Calculated properties

Li3Al2GaO6 (C2/m), (010) face, 12.8 Å film
functional: r²SCAN+D4
electron affinity χ: 2.06 eV

CuO (P63mc), Ga substituting for Cu, 5.56% Ga
functional: DFT-LDA
unit-cell edge length a: 3.056 angstrom
cell parameter along the c axis: 5.284 angstrom
average distance from the dopant site to its 4 nearest neighbors: 1.851 angstrom
per-atom volume change ΔV/V_0: 0.758 %

InTe, Cd-for-In substitution (Cd_In) in a sheet, 1 in 18
functional: DFT (PBEsol)
remark: doubtful
work function φ: 5.16 eV

Mg4SeTe3 (P3m1), (11-20) face, 6.8 Å film
functional: DFT (PBE)
surface energy: 0.31 J/m²

PbCdSSe (R3m), neutral Pb vacancy (V_Pb), 28-atom cell, from the pure elements
functional: MACE-MPA-0 (machine-learned potential)
remark: doubtful: it includes the strain energy of another functional's geometry
E_form: 1.39 eV

AuFeTe2 (P-3m1), (10-10) face, 3.6 Å film
functional: PW91
remark: doubtful
work function φ: 4.38 eV

W2MoSi6 (C2/m), (100) face, 15.7 Å film
functional: DFT (PBEsol)
mean nearest-neighbor separation: 2.565 angstrom
distance between the top and bottom atomic planes of the slab: 14.20 angstrom
smallest interatomic separation: 2.515 angstrom

CuIn2S4 (I41/amd), Ge-for-In substitution (Ge_In), 1 in 8
functional: DFT (PBEsol)
unit-cell edge length a: 7.346 angstrom
cell parameter along the c axis: 10.39 angstrom
average distance from the dopant site to its 6 nearest neighbors: 2.454 angstrom
per-atom volume change ΔV/V_0: -1.532 %

wurtzite AlAs (P63mc), (10-10) face, 13.9 Å film
functional: hybrid DFT (HSE06)
calculated E_g: 2.16 eV
experiment: bulk AlAs (zincblende, F-43m): band gap = 2.15 eV (298 K)

diamond cubic Si (Fd-3m), (001) face, 21.8 Å film, hydrogen-capped
functional: DFT (PBEsol)
IP: 4.76 eV

rhombohedral Al4C3
functional: DFT-LDA
calculated E_g: 1.29 eV
experiment: band gap = 3.0 eV (approximate value)

Pt4TeS3Se4 (P3m1), Br substituting for Se (site 2 of 2), 1 in 12
functional: LAK
remark: doubtful: it includes the strain energy of another functional's geometry
ΔE_sub: -0.07 eV